We ran r2SCAN on a Zn atom (bonded to 4 O; 3.65 Å from the defect) at an O vacancy holding two H (charge 0; as two H on metals; the missing O was bonded to 1 Ga and 3 Zn; nearest metals Ga at 1.8 Å, Zn at 2.0 Å, Zn at 2.7 Å, Zn at 2.8 Å and Zn at 3.1 Å) in amorphous gallium-zinc oxide (1:5 Ga:Zn) (remark: such values missed their lab check; a learned potential made the glass; the sign means little, as η is near 1) and found that its quadrupole coupling C_Q of ⁶⁷Zn is 16.8 MHz and its field-gradient asymmetry η is 0.95.
When a surface Hf atom (bonded to 5 O and N, and to N of the adsorbate; 1.1 Å below the adsorbate-free surface's top heavy atom) beside intact adsorbed Hf(NMe2)4 on aminated m-HfO₂(001) surface with bridging NH₂ and bridging OH coverages of 3.8 and 3.8 nm⁻², respectively (surface concentration Γ = 0.95 nm⁻²) is calculated with r²SCAN on r²SCAN+rVV10 geometries (remark: the surface is metastable, as it has a lower form; at best metastable, as a reacted form is lower; less sure, as electrons probably drifted into a level that the hole pulls down), the Bader charge of Hf (with the core hole, counting its charge) is 2.70 e.
When HCOOH on Mo(110) with 2.9 preadsorbed (CH₃)₃CN per nm² (surface cell area 1.75 nm²) is calculated with optB88-vdW//rev-vdW-DF2 (remark: the same calculation in rev-vdW-DF2 missed its lab check on clean surfaces), the adsorption energy (negative if bound) is -1.30 eV.
We ran r2SCAN on a defect pair of an Al substitutional on Ga and a N self-interstitial in α-GaN (charge 0, C1 symmetry, local vibrational mode: the 3rd highest of 6, in a phonon gap) and found that its share of the mode's kinetic energy (on an N 1.37 Å from the defect's N) is 0.29, its share of the mode's kinetic energy (on the defect's Al) is 0.25, its share of the mode's kinetic energy (on the defect's N) is 0.18, its share of the mode's kinetic energy (on a Ga 1.86 Å from the defect's N) is 0.10, its share of the mode's kinetic energy (on a nearby Ga) is 0.02 and its share of the mode's kinetic energy (on an N 1.90 Å from the defect's Al) is 0.02.
When a P-site vacancy close to the Al₂O₃/InP(001) interface (In-terminated substrate) (1.9 Å into the InP from interface 2, the lower cation-terminated (001) face of InP against Al2O3, at a site bonded to 4 In) is calculated with r2SCAN (remark: one site in one model; one charge is only metastable; the defect moves or rebonds away from this site; includes a wider rearrangement of the stack; the same calculation in HSE06 missed its lab check), the transition level above valence band of InP (+1/0) is 1.45 eV.
We ran ωB97M-V/SMD//B3LYP-D4 on the first transition state in the aqueous cleavage of the Si-O bond of Si(OH)3-OSn(OH)3 (a cluster model of a silicate of Sn) by HF (3 further explicit waters, etchant at 1 mol/L, associative path; at this point: Si-F forms) and found that its Si-O Wiberg bond order (bond to the leaving group) is 0.77, its intrinsic atomic orbital charge on the leaving O is -1.04 e and its Si-F Wiberg bond order (forming bond) is 0.27.
We ran LDA on r²SCAN+rVV10 geometries on a free-standing fluorite (Fm-3m) CeO₂(111) slab with 6 cation layers (1×2 cell, bare, 2 Gd_Ce + 1 V_O per 102 Å² cell, dopants in the second cation layer) (remark: the same calculation in r2SCAN+rVV10 missed its lab check) and found that its segregation energy from the film's middle (negative if favorable) is -0.179 eV per Gd.
We ran LAK on r²SCAN geometries on an O atom (bonded to 3 Ga; 3.11 Å from the defect) at interstitial H (charge +1; as a hydroxyl; nearest metals Ga at 2.3 Å, Ga at 2.3 Å, Ga at 2.5 Å, Ga at 2.5 Å and Ga at 3.1 Å) in amorphous Ga2O3 (remark: such values missed their lab check; a learned potential made the glass) and found that its quadrupole coupling C_Q of ¹⁷O is 6.05 MHz.
When the band of the Si-H stretch of SiH2 bonded to N and O (the higher in wavenumber of 2 such; one mode per cell) at the reacting site before the step O-H* + O-SiH2(NEt2)* → (O)2SiH2* + HNEt2 (earlier: SiH2(NEt2)2 binds at O-H and loses NEt2 as HNEt2) on amorphous InGaZnO₄ surface model (OH coverage = 6.9 nm⁻²) (cell area 1.2 nm²) is calculated with PBEsol (remark: not checked against measurements; one small patch, and a learned potential made the glass; rough, from few k-points), the infrared intensity (per cell, summed over both in-plane directions) is 120 km/mol.
We ran HSE06 on a Si dangling-bond defect with one Si-O and two Si-Si back bonds near the interface between the HfO₂/SiO₂ gate dielectric and Si(001) (model 2) (0.5 Å into the Si from interface 1, the upper (001) face of Si against SiO2, total charge 0, reaction: Si• + HF → Si-F + H) (remark: one path at one site in one model; the released atom ends up bonded, not free; an end point may not be fully relaxed; the reactants have a lower arrangement; not checked against measurements) and found that its forward barrier is 0.98 eV and its reaction energy (final less initial state) is -2.00 eV.
We ran binary-encounter-Bethe (BEB) theory on G0W0 levels//ωB97X-D3(BJ) on gaseous SnCl3Br (name: bromotrichlorotin) (remark: this method missed its lab check) and found that its peak total electron-impact ionization cross section is 17.2 Å².
We ran rev-vdW-DF2 on the band of the O-H stretch of hydrogen-bonded OH bonded to two Al (the higher in wavenumber of 2 such; one mode per cell) at the reacting site after the step O-SiMe3* + AlMe3 → O-AlMe2* + SiMe4 (earlier: SiMe3(NMe2) binds at O-H and loses NMe2 as HNMe2) on hydroxylated (0001) surface of α-Al₂O₃ at a bridging OH coverage of 15.3 nm⁻² (cell area 1.4 nm²) (remark: the product may have lower forms) and found that its mean length of the stretching bonds is 0.969 Å.
When the reaction Si-CH3 + HBr → Si-Br + CH4 of one molecule with one Si-CH3 bond in amorphous carbon-doped silicon oxide (SiCOH) with a methyl/Si molar ratio of one third (represented by Si₃₀C₁₀O₅₅H₃₀) (attack on Si bonded to 3 O and 1 C, cleaving one typical 1.83 Å bond to C that carries 3 H and 1 Si, at 110°, 110° and 112° to that bond) is calculated with r²SCAN+rVV10 (remark: the glass is a bond-switching model), the theoretical gap of the cell at Γ (before the molecule comes) is 6.20 eV, the theoretical gap of the cell at Γ (with the molecule beside it, before it reacts) is 5.53 eV, the theoretical gap of the cell at Γ (at the transition state) is 4.23 eV and the theoretical gap of the cell at Γ (in the product) is 5.88 eV.
We ran harmonic transition-state theory on r²SCAN+rVV10//rev-vdW-DF2 on the reaction RhCp(CO)* → Rh(CO)* + (Cp)* on Rh(100) (remark: the same calculation in rev-vdW-DF2 missed its lab check on barriers; a ligand is bound by another atom than usual; an adsorbate's ring lies on the surface, and has nearly left its metal) and found that its log10 of the forward rate constant in s⁻¹ (200 °C) is 6.5, its log10 of the forward rate constant in s⁻¹ (300 °C) is 7.7 and its log10 of the forward rate constant in s⁻¹ (400 °C) is 8.5.
We ran rev-vdW-DF2 on the band of the symmetric Mo-Cl stretch of Cl bonded to Mo (one mode per cell) at the reacting site before the step O-MoCl4* + BEt3 → O-MoEtCl3* + BEt2Cl (earlier: MoCl5 binds at O-H and loses Cl as HCl) on OH-terminated α-cristobalite SiO₂(101) with 4.9 single Si-OH groups per nm² (cell area 1.6 nm²) and found that its mean length of the stretching bonds is 2.262 Å.
We ran r²SCAN+rVV10 on the etch step *RuF2 + *F → RuF3(g) (the Ru is an adatom, and takes F from the terrace) on RuAl(110) with 4.0 F per nm² on its terrace (1.00 nm² cell) (remark: not checked against measurements; a structure isn't fully relaxed; r2SCAN+rVV10's magnetism here may be an artefact; the open-shell product is less sure) and found that its reaction energy (to the separated products) is 5.42 eV and its desorption energy of the gaseous product (from its lowest adsorbed form found) is 5.20 eV.